Simulation summary

According to B2GP-PLYP-D3(BJ)//ωB97X-D3(BJ), the gas-phase dissociation Zn(OH)(hfac) → Zn(OH) + hfac (hfac: hexafluoroacetylacetonato) (remark: not checked against measurements) has a D_0 of 4.45 eV.
According to PBE0-D3(BJ)//ωB97X-D3(BJ), the gas-phase dissociation AlH2(OtBu) → AlH(OtBu) + H (remark: not checked against measurements) has a D_0 of 3.35 eV.
At the r2SCAN-D4//ωB97X-D3(BJ) level, the gas-phase dissociation AlMe(OSiH3) → AlMe + SiH3O (remark: not checked against measurements) shows a D_0 of 4.39 eV.
At the CCSD(T)//ωB97X-D3(BJ) level, Cl atom loss from gaseous RhFCl2 to form RhFCl (remark: not checked against measurements) shows a D_0 of 2.03 eV.
According to r2SCAN-D4//ωB97X-D3(BJ), H atom loss from gaseous Zr(O)H2 to form Zr(O)H (remark: not checked against measurements) has a D_0 of 2.85 eV.
At the CCSD(T)//ωB97X-D3(BJ) level, the gas-phase dissociation SiH2(NMe3) → SiH(NMe3) + H (remark: not checked against measurements) shows a D_0 of 3.33 eV.
At the B2GP-PLYP-D3(BJ)//ωB97X-D3(BJ) level, the gas-phase dissociation SnMeBr2 → SnBr2 + CH3 (remark: not checked against measurements) shows a D_0 of 0.91 eV.
At the B2GP-PLYP-D3(BJ)//ωB97X-D3(BJ) level, the gas-phase dissociation GeMe3(StBu) → GeMe3 + StBu (remark: not checked against measurements) shows a D_0 of 3.42 eV.
According to r2SCAN-D4//ωB97X-D3(BJ), the gas-phase dissociation InCpCl2 → InCpCl + Cl (remark: not checked against measurements) has a D_0 of 3.59 eV.
At the PBE0-D3(BJ)//ωB97X-D3(BJ) level, the gas-phase dissociation AlBr2I → AlBrI + Br (remark: not checked against measurements) shows a D_0 of 4.05 eV.
According to r2SCAN-D4//ωB97X-D3(BJ), Cl atom loss from gaseous SnF2Cl2 to form SnF2Cl (remark: not checked against measurements) has a D_0 of 3.49 eV.
At the CCSD(T)//ωB97X-D3(BJ) level, the gas-phase dissociation Nb(NMe2) → Nb + NMe2 (remark: not checked against measurements) shows a D_0 of 3.57 eV.
At the B2GP-PLYP-D3(BJ)//ωB97X-D3(BJ) level, the gas-phase dissociation MoO(NMe2) → MoO + NMe2 (remark: not checked against measurements) shows a D_0 of 3.78 eV.
At the B2GP-PLYP-D3(BJ)//ωB97X-D3(BJ) level, the gas-phase dissociation SnH2Ph → SnH2 + Ph (remark: not checked against measurements) shows a D_0 of 2.23 eV.
At the r2SCAN-D4//ωB97X-D3(BJ) level, the gas-phase dissociation HfOI → HfO + I (remark: not checked against measurements) shows a D_0 of 3.28 eV.
At the PBE0-D3(BJ)//ωB97X-D3(BJ) level, the gas-phase dissociation Zr(OEt) → Zr + OEt (remark: not checked against measurements; an atom's spin-orbit lowering may be too small; a structure keeps a stray imaginary mode) shows a D_0 of 4.70 eV.